Calculated properties

1. W4 supported on trimethylsilylated α-cristobalite SiO<sub>2</sub>(101) with OSiMe3 and OH surface densities of 2.4 and 2.4 nm⁻², respectively, prior to any reaction with the substrate: PBEsol (remark: the same calculation in r2SCAN+rVV10 missed its lab check; may include a change of the surface itself; an atom lies within the surface; rests on an intact structure that is metastable against reacting with the surface; the flat form isn't level) energy of the heaped or upright form relative to the flat-lying form -0.34 eV